First-principles data

Ge2LaPd2 (I4/mmm) was studied in r²SCAN, where its volume equals 19.5 Å³ per atom.
F5Hg2Sb (P1) was studied in r2SCAN+rVV10, where its volume equals 17.1 Å³ per atom.